Computed values

r²SCAN predicts that α-iron phosphate (P3121, No. 152) (remark: not the ground state; doubtful) has a harmonic average of the effective mass of holes over crystal directions of 3.720 m₀.
SCAN predicts that Sc3InAl2N6 (P3m1, No. 156) has a harmonic average of the effective mass of holes over crystal directions of 0.553 m₀.
PW91 predicts that LuYGa2O6 (P4/mmm, No. 123) has a harmonic average of the effective mass of holes over crystal directions of 0.797 m₀.
PBEsol gives BaSrTi2O6 (Amm2) (at 2 GPa) (remark: doubtful) a harmonic average of the effective mass of holes over crystal directions of 1.149 m₀.